Simulation summary

| compound | symmetry | system | theory | ΔEf [eV per atom] |
|---|---|---|---|---|
| ordered Ba0.5Sr0.5Ag2Pd | Amm2, #38 | 1 + 1 superlattice | GGA-PBEsol | -0.3 |